Calculations on gaseous WO2Br with ωB97M-V//PBE0-D3(BJ) yield a ground-state spin multiplicity of 2. Calculations on gaseous Zr(SH)2⁻ (anion of: bis(sulfanyl)zirconium) with ωB97M-V//ωB97X-D3(BJ) yield a spin multiplicity of the ground state of 2. Calculations on gaseous MoBr2(CO)3⁻ (anion of: dibromotricarbonylmolybdenum) with ωB97M-V//ωB97X-D3(BJ) yield a spin multiplicity of the ground state of 2. With ωB97M-V//ωB97X-D3(BJ), we obtain for gaseous Y(iPr-fmd)2⁻ (anion of: bis(N,N'-diisopropylformamidinato)yttrium) (remark: a ground state's spin is unsure; more diffuse functions might bind the anion more; the ion is at best metastable) a spin multiplicity of the ground state of 1.